DFT results

ZrS2, sheet, +1% biaxial strain in its plane by DFT-LDA => calculated direct band gap 1.546 eV